First-principles data

ordered Hf0.75Zr0.25Se1.75Te0.25 (P3m1), substitutional chlorine impurity at the selenium site (site 5 of 7), substituted fraction x = 1/21
functional: rev-vdW-DF2
electronic density of states near the Fermi level (within about 0.4 eV): 0.267 states/eV per atom

titanium aluminium carbide 312 MAX phase, substitutional nickel impurity at the aluminum site, substituted fraction x = 1/8
functional: PET-OMat-S (machine-learned potential)
substitutional energy: 1.1 eV

ordered HfS0.4Se1.2Te0.4 (P3m1), neutral oxygen at an interstitial site, supercell size: 45 atoms
functional: rVV10
electronic density of states near the Fermi level (within about 0.4 eV): 0.231 states/eV per atom

NbIr3 (P63/mmc), (10-10) surface, 9.6 Å film
functional: HSE06
remark: doubtful: it includes the strain energy of another functional's geometry
γ_surf: 3.3 J/m^2

stannite CZGSe (I-42m), substitutional indium impurity at the copper site, substituted fraction x = 1/10
functional: LDA
remark: doubtful: it includes the strain energy of another functional's geometry
substitutional energy: 0.8 eV

Co2Ni2GeSi3 (Fmm2), (110) surface, 8.8 Å film
functional: HSE06
remark: doubtful
spin polarization around the Fermi energy: 15.04 %

CaLa4Ag5 (P4/mmm), (110) facet, 5.2 Å thick film
functional: PET-MAD-S 1.6 (machine-learned potential)
γ_surf: 0.7 J/m^2

K5AuCl4 (C2/m)
functional: r2SCAN
heat of formation: -1.8 eV per atom

Nb2VMo (Fm-3m), (110) facet, 8.9 Å thick film
functional: GAM
electronic density of states near the Fermi level (within about 0.2 eV): 1.194 states/eV per atom

YScSe2 (P-3m1)
functional: PBEsol
K_0: 87 GPa

CrB-type manganese monoboride, (100) facet, 8.7 Å thick film
functional: PBEsol
net magnetic moment μ: 0.9 μ_B/atom

ordered Sc0.625In0.375N (Pmmm), neutral scandium monovacancy (site 2 of 2), 32-atom cell, chemical potentials of the pure elements
functional: r2SCAN
E_form: 9.8 eV